A sheet of Bi2Se3 (two layers, turned 180°, Se over Bi) was studied in PBE+D4, where its binding energy of the two layers equals 0.382 J/m².